Zn₄TeSe₂S (I4̄2m) was studied in G0W0@r2SCAN, where its calculated fundamental band gap from G₀W₀ equals 2.73 eV. The (001) surface of CuAuSn (I4/mmm) was studied in r²SCAN (remark: on (001), next to Au and Sn), where its DFT-r2SCAN reaction barrier for H₂ dissociation starting from the free molecule and clean surface equals 1.127 eV, its adsorption energy ΔE_ads of H₂ dissociated into neighboring fragments, calculated with r2SCAN equals 0.70 eV and its H₂ dissociation TS energy (r2SCAN) equals 1.13 eV. PdCoP (P4/nmm) was studied in r²SCAN, where its E_form equals -0.55 eV atom⁻¹. the YGd₃O₆(0001) surface (R3̄) was studied in r2SCAN+rVV10, where its surface energy equals 1.45 J m⁻². Within r2SCAN+rVV10, Zn₂HgMg₂Se₅ (C2) is found to have a calculated minimum vertical gap between the valence and conduction bands of 1.77 eV. Within r²SCAN, CoMn₃ (Cmcm) is found to have a highest magnetic moment on any atom of 3.59 μ_B, a μ_0M_s of 1.01 T, a Fermi-level spin polarization magnitude of 6 % and an energy change from FM to the most stable non-FM ordering of -245 meV per magnetic atom. Within r²SCAN, CeIrGeO (P4/nmm) is found to have a mass per unit volume of 10.09 g cm⁻³, a formation energy with respect to competing phases of -12 meV per atom, a cohesive energy E_c of 6.43 eV atom⁻¹ and an electronic DOS g(E_F) of 0.55 per eV per atom. GaK₃Se₃ (P2₁/c) was studied in r2SCAN+rVV10, where its shear elastic modulus equals 7 GPa and its Young's modulus E equals 18 GPa. Zn₁₇Lu₂ (R3̄m) was studied in r²SCAN, where its K_0 equals 98 GPa. Within r2SCAN+rVV10, PdK₂F₅ (P4/mmm) is found to have a highest magnetic moment on any atom of 0.41 μ_B, a μ_0M_s of 0.00 T and an energy change from FM to the most stable non-FM ordering of -41 meV per magnetic atom. Within r²SCAN, the Cd₄Ag₅Li(010) surface (P1̄) is found to have a surface energy of 0.81 J m⁻². Sr2YTaO6 (P21/c) was studied in HSE, where its E_form equals -3.29 eV atom⁻¹. Ba3BiO (Pm-3m) was studied in r²SCAN (remark: −0.75 eV on another face), where its adsorption energy E_ads of H at the r2SCAN level equals -1.04 eV. Within r²SCAN, Cd₂TeO₅ (P2₁/c) is found to have a mass per unit volume of 6.99 g cm⁻³, a formation energy with respect to competing phases of 13 meV per atom and a cohesive energy E_c of 3.58 eV atom⁻¹. ZnAg₂GeTe₂S₂ (C2) was studied in HSE, where its E_form equals -0.34 eV atom⁻¹. Within r²SCAN, AlGeTe (R3̄m) is found to have a mass per unit volume of 4.32 g cm⁻³, a formation energy with respect to competing phases of -37 meV per atom and a cohesive energy E_c of 3.60 eV atom⁻¹.